Calculated properties

Q: What does BEEF-vdW on rev-vdW-DF2 geometries give for an ordered monolayer of the aminosilane C22H49NSi (O-H* + R-SiMe2(NMe2) → O-SiMe2R* + HNMe2, R = octadecyl) on (0001)-oriented α-Al<sub>2</sub>O<sub>3</sub> with a hydroxylated surface (15.3 bridging OH sites/nm²) (remark: this kind of calculation missed its lab check)?
A: The packing density with the lowest energy per molecule among 2.04, 2.56 and 3.41 is 2.04 molecules/nm².

Task: estimate the r²SCAN result for Ar hopping between interstitial positions in CuAl<sub>2</sub> (space group I4/mcm) (at the highest saddle for diffusion along [001], Ar next to 8 Al, host Al displaced off the lattice sites).
Answer: smallest ħω of the three localized Ar modes in a rigid host lattice 21 meV, Ar vibrational energy ħω (middle of three modes, frozen host lattice) 27 meV and highest of the three localised-mode energies of argon (frozen host) 29 meV

Q: What does scalar-relativistic r2SCAN give for a free pair of neutral scandium and xenon atoms (lowest electronic state found, positive if the Xe end is positive)?
A: The dipole moment μ at an interatomic distance of 1.2 Å is 1.49 D, the dipole moment μ at an interatomic distance of 1.3 Å is -0.08 D, the dipole moment μ at an interatomic distance of 1.4 Å is -1.24 D, the dipole moment μ at an interatomic distance of 1.5 Å is -1.40 D, the dipole moment μ at an interatomic distance of 1.6 Å is -0.92 D and the dipole moment μ at an interatomic distance of 1.8 Å is 0.32 D.

Task: estimate the r2SCAN+rVV10 result for HfO<sub>2</sub> in the antipolar Pbca structure, dual-substituted on the cation sublattice with 3.12% Sc and 3.12% Nb (stress-free, one quasi-random Hf30ScNbO64 cell).
Answer: effective coordination of Sc atoms 6.8, mean bond distance of Sc to its bonded neighbours 2.165 Å, effective coordination of Hf atoms 6.8, mean bond distance of Hf to its bonded neighbours 2.133 Å, effective coordination of Nb atoms 6.7 and mean bond distance of Nb to its bonded neighbours 2.050 Å

Q: What does binary-encounter-Bethe (BEB) theory on Hartree-Fock orbitals with an ωB97M-V threshold give for gaseous SiMe2(NMe2)2 (name: bis(dimethylamino)dimethylsilane) (remark: not checked against measurements)?
A: The electron-impact total ionization cross section (TICS) at 8 eV is 0.00438 Å², the electron-impact total ionization cross section (TICS) at 10 eV is 0.468 Å², the electron-impact total ionization cross section (TICS) at 12 eV is 1.12 Å², the electron-impact total ionization cross section (TICS) at 15 eV is 2.84 Å², the electron-impact total ionization cross section (TICS) at 20 eV is 8.09 Å² and the electron-impact total ionization cross section (TICS) at 30 eV is 16.1 Å².

Q: What does r2SCAN+rVV10 give for 180° domain wall on (010) in ferroelectric orthorhombic Pca2_1 Hf<sub>0.5</sub>Zr<sub>0.5</sub>O<sub>2</sub> with B substituted for Hf at the wall (with the tetragonal pattern reversed and the polar layers in register, which is locally Pbca, cations ordered in planes that alternate along c, charge -1, defect at (0, 0, 0) of the non-polar parent's cell, one defect per 53 Å² of wall)?
A: The min. B bond length (most stable DW site) is 1.38 Å, the net atomic charge of B from Bader analysis, most stable site at the DW is 2.42 e, the d<sub>min</sub>(B) in the preferred domain is 1.46 Å and the Bader charge of B in its preferred domain is 2.43 e.

Q: What does ωB97M-V/SMD//B3LYP-D4 give for Si-O bond breaking by NH<sub>3</sub> in the water-solvated Si(OSiH<sub>3</sub>)<sub>2</sub>(CH<sub>3</sub>)-OSiH<sub>3</sub> cluster model of a low-permittivity organosilicate (3 further explicit waters, etchant at 1 mol/L, associative path) (remark: this method missed its lab check; the change with temperature is unreliable)?
A: The largest free energy barrier at 80 °C measured from the reactants or any preceding minimum is 147.6 kJ mol⁻¹ and the per-bond log10 TST rate (rate in s⁻¹) for 1 M etchant at T = 80 °C is -9.0.

Q: What does LAK on r2SCAN geometries give for a Ga atom (bonded to 4 O; 2.90 Å from the defect) at an O vacancy (charge +2; the missing O was bonded to 2 In and 1 Zn; nearest metals In at 2.3 Å, In at 2.6 Å, Zn at 2.8 Å, Ga at 2.9 Å and Ga at 3.4 Å) in amorphous multicomponent oxide with In, Ga and Zn cations in a mole ratio of 3:2:1 (remark: such values missed their lab check; a learned potential made the glass)?
A: The C_Q (e²qQ/h) of ⁷¹Ga is -20.2 MHz.

Q: What does r²SCAN give for an O atom (bonded to 2 In and 2 Zn; 3.17 Å from the defect) at an O vacancy (charge +2; the missing O was bonded to 4 In; nearest metals In at 2.2 Å, In at 2.5 Å, In at 2.6 Å, In at 2.6 Å and Zn at 2.9 Å) in amorphous indium-zinc oxide (1:3 In:Zn) (remark: such values missed their lab check; a learned potential made the glass)?
A: The C_Q(¹⁷O) is 2.39 MHz and the electric field gradient asymmetry parameter is 0.51.

Q: What does ωB97M(2) with measured sublimation enthalpies give for the reaction Ir(acac)(CO)2(g) + 1/2 BH3(g) → Ir(s) + 1/2 BH2OC(CH3)(CHC(CH3)(O))(g) + 2 CHCOH(g) + 1/2 CO2(g) (acac: acetylacetonate) (remark: the same calculation in ωB97M-V missed its lab check)?
A: The ΔH<sub>rxn</sub>(298 K) is 4.64 eV.

Task: estimate the optB88-vdW//rev-vdW-DF2 result for the reaction 3/4 NiSi(s) + SiH3Cl(g) → 3/4 NiSi2(s) + 1/4 SiCl4(g) + 3/2 H2(g) (remark: not checked against measurements).
Answer: ΔE<sub>rxn</sub> (electronic) -0.09 eV, Gibbs free energy of reaction at 200 °C and 1 bar partial pressure of each gas -0.43 eV, Gibbs free energy of reaction at 300 °C and 1 bar partial pressure of each gas -0.49 eV and Gibbs free energy of reaction at 400 °C and 1 bar partial pressure of each gas -0.55 eV

Q: What does r2SCAN+rVV10//rev-vdW-DF2 give for CH<sub>3</sub>CH<sub>2</sub>CH<sub>2</sub>CH<sub>3</sub> adsorbed on the Si-terminated HfSi(210) surface (b < c < a) (remark: the same calculation in rev-vdW-DF2 missed its lab check on binding energies)?
A: The adsorption free energy in the harmonic approximation at 200 °C and 10 Pa is 0.56 eV, the adsorption free energy in the harmonic approximation at 300 °C and 10 Pa is 0.80 eV and the adsorption free energy in the harmonic approximation at 400 °C and 10 Pa is 1.03 eV.